Calculated properties

At the HSE06 ΔSCF on r2SCAN+rVV10 geometries level, a surface Hf atom (bonded to 6 O, and to N of the adsorbate; 1.7 Å below the adsorbate-free surface's top heavy atom; one of 2 alike) beside intact adsorbed Zr(NMe2)4 on HfO₂(1̄11) (monoclinic, hydroxylated, 2.3 terminal OH nm⁻² + 2.3 bridging OH nm⁻²) (adsorbate coverage of 0.76 per nm²) (remark: its lab check passed, but had no case like this; its calibration, in a metal, may not carry over; at best metastable, as a reacted form is lower; less sure for a transition metal in a compound) shows an E_B(Hf 4f7/2) (adsorbate-free surface E_vac = 0, calibrated to one experimental line) of 21.27 eV.
At the transition-state theory on rev-vdW-DF2//r2SCAN+rVV10 level, the reaction [C4H7O]* + Hf(NMe2)4 → NMe2* + [C4H7O]Hf(NMe2)3* (Hf(NMe2)4 = tetrakis(dimethylamido)hafnium) at a full inhibitor layer of butanal (bound by butanal → C4H7O* + ½ H2; 3.8 per nm²), less one molecule per cell, on bare ruthenium(0001) (A = 1.57 nm², P = 10 Pa) (remark: not checked against measurements; from a constrained structure, not a true saddle; with estimated vibrations) shows an E_a(from adsorbed state, 250 °C) in the Arrhenius rate law of 0.60 eV, a log10 of the rate constant from the adsorbed state in s⁻¹ at 250 °C of 7.3, a log10 of the rate constant of the reverse reaction in s⁻¹ at 250 °C of -0.2 and a log10 of the forward rate per site in s⁻¹ at 250 °C, ignoring the reverse reaction of -6.0.
According to transition-state theory on HSE06-D3(BJ)//r2SCAN+rVV10, the reaction [C2H5O]* + MoCl5 → Cl* + [C2H5O]MoCl4 at a full inhibitor layer of ethanol (bound by EtOH + OH* → C2H5O* + H2O; 3.4 per nm²), less one molecule per cell, on amorphous SiO₂ with 4.1×10¹⁴ OH/cm² (A = 1.45 nm², P = 10 Pa) (remark: not checked against measurements; one patch of a glass that a learned potential made; the slab has a lower form; with estimated vibrations) has a log10 of the rate constant from the adsorbed state in s⁻¹ at 400 °C of 2.3.
At the transition-state theory on PBEsol with r2SCAN+rVV10's prefactor level, a stepped Mo(110) surface with a single Ta adatom at a close-packed step (remark: the same calculation in r2SCAN+rVV10 missed its lab check on barriers) shows a Γ_hop per path for step descent at 25 °C of 2.2e-17 s⁻¹, a Γ_hop per path for step descent at 100 °C of 1.4e-11 s⁻¹, a Γ_hop per path for step descent at 250 °C of 6.1e-05 s⁻¹ and a Γ_hop per path for step descent at 400 °C of 0.29 s⁻¹.
At the transition-state theory with Eckart tunneling on ωB97M-V//ωB97X-D3(BJ) level, the gas-phase reaction Al(CH₃)₂Cl + HCl → Al(CH₃)Cl₂ + CH₄ (remark: this method missed its lab check on rates) shows a log10 k_HPL at 100 °C (k in cm³/molecule/s) of -14.7, a log10 k_HPL at 200 °C (k in cm³/molecule/s) of -14.4, a log10 k_HPL at 300 °C (k in cm³/molecule/s) of -14.1 and a log10 k_HPL at 400 °C (k in cm³/molecule/s) of -13.9.
According to rev-vdW-DF2, Al(N(CH₃)₂)(Cp)_ads → Al(Cp)_ads + N(CH₃)₂_ads on CoAl(110) (Al/Co termination, Cp = cyclopentadienyl) has a d(Al–N) at the transition state for the bond being cleaved of 2.56 Å, a ν‡ (magnitude of the imaginary frequency, fixed slab) of 172 cm^-1, a total net Bader charge of the adsorbed species in the TS geometry of 0.08 e and a zero-point energy correction to the forward activation energy of 0.03 eV.
According to LAK on r2SCAN geometries, an O atom (neighbours Ga at 1.90 Å (which has 5 O), In at 2.10 Å (6 O), In at 2.13 Å (5 O), Ga at 2.24 Å (5 O); 3.43 Å from the defect) at an O vacancy holding one H (charge +1; as H on metal; the missing O was bonded to 1 In and 2 Ga; nearest metals Ga at 1.8 Å, In at 2.0 Å, Ga at 2.7 Å, Ga at 3.0 Å and In at 3.2 Å) in amorphous In-Ga oxide (In:Ga = 1:1) (remark: such values missed their lab check; a learned potential made the glass) has a C_Q (e²qQ/h) of ¹⁷O of 2.50 MHz and an asymmetry η_Q of the quadrupole coupling tensor of 0.73.
At the r2SCAN-D4/SMD//B3LYP-D4 with no outer waters level, the aqueous equilibrium [Mo(H2O)6]³⁺ + NH3 ⇌ [Mo(NH3)(H2O)5]³⁺ + H2O (remark: the same calculation in ωB97M-V/SMD missed its lab check; the method's mean absolute error on like measurements is 8.8 log units) shows a log10 K_assoc at T = 25 °C of 8.4.
At the r2SCAN+rVV10 level, a ferroelectric Pca2_1 Hf₀.₅Zr₀.₅O₂(001) film sandwiched between Mo(110) electrodes under short-circuit conditions (8 cation planes thick, ordered alloy, bcc Mo strained to fit the film, abrupt single-domain model, polarization counted from cubic fluorite, polarized from bottom to top, with one O vacancy between cation planes 5 and 6 from the bottom, on a site that is fourfold in the bulk, one per 79 Å², neutral cell, planes counted from the interface that the polarization points away from) (remark: not checked against measurements) shows a local density of states at the Fermi energy in cation plane 1 of 0.097 per eV per cation, a local density of states at the Fermi energy in cation plane 2 of 0.0057 per eV per cation, a local density of states at the Fermi energy in cation plane 3 of 0.00032 per eV per cation, a local density of states at the Fermi energy in cation plane 4 of 9.4e-05 per eV per cation, a local density of states at the Fermi energy in cation plane 5 of 0.0013 per eV per cation and a local density of states at the Fermi energy in cation plane 6 of 0.0016 per eV per cation.
According to HSE06, an O vacancy near the interface of SiO₂ on Si-strained Si₀.₇₅Ge₀.₂₅(001) (0.9 Å into the Si0.75Ge0.25 from interface 1, total charge 0, reaction: Si-Si + HF → Si-F + H-Si) (remark: one path at one site in one model; not checked against measurements) has an E_TS relative to neutral site + HF(g) of 0.97 eV and an energy change from the isolated neutral site and gaseous HF to the final state of -1.41 eV.
According to HSE06, Pca21-phase HfO₂ doped with 6.25% Al and 3.12% Ce (cation-site basis) and containing 1.56% compensating O vacancies (O-site basis) (σ = 0, Hf₂₉Al₂CeO₆₃ SQS (one configuration), monodomain, direction 1 = longest axis, direction 3 = +P defined from the fluorite structure) (remark: not checked against measurements) has an elastic constant C44 of 88 GPa, an elastic constant C55 of 63 GPa and an elastic constant C66 of 111 GPa.
At the r2SCAN-D4//ωB97X-D3(BJ) level, the entrance-channel complex of the gas-phase RhH(CO)₄ + OH → Rh(CO)₄ + H₂O abstraction (doublet state) (remark: not checked against measurements) shows a H(298 K) − ΣH(free reactants, 298 K) of -50.9 kJ mol⁻¹.
At the rev-vdW-DF2 level, Ir(C2H4)2Cp adsorbed on Ir(211) precovered with 5.5 H per nm² (1.82 nm² of surface per periodic cell) shows a net atoms-in-molecules (AIM) charge of the adsorbate of -0.29 e, an adsorbate-induced work function change of -0.78 eV and an upper end of the adsorbate's harmonic vibrational spectrum of 3021 cm^-1.
According to B2GP-PLYP-D3(BJ)//ωB97X-D3(BJ), the gas-phase dissociative electron attachment e⁻ + InMe(nBu) → InMe + nBu⁻ (remark: not checked against measurements) has a thermochemical threshold E_th(0 K) of 0.98 eV.
At the r²SCAN level, interstitial B in a stack of amorphous HfO2 between Ru(0001) electrodes (1.5 Å from the electrode's outer plane at interface 1, 10.5×10¹³ per cm²) (remark: one site in one model; not checked against measurements) shows a formation energy at the electrode's Fermi level (against α-rhombohedral B) of -1.09 eV.
According to r2SCAN+rVV10, a wurtzite-phase GaN(0001) layer between two copper (111) contacts held at the same potential (8 cation layers thick, fcc Cu strained to match the film, abrupt interfaces, single domain) (remark: not checked against measurements) has an out-of-plane zero-field polarization of the structure at the film center, relative to the layered hexagonal phase of 134.1 μC/cm2, an electric displacement field at the center of the film of 134.4 μC/cm2, an ε_zz at the film center (relative to bulk at the same in-plane lattice) of -0.1 % and an avg. out-of-plane polar cation–anion offset (bulk) of 0.64 Å.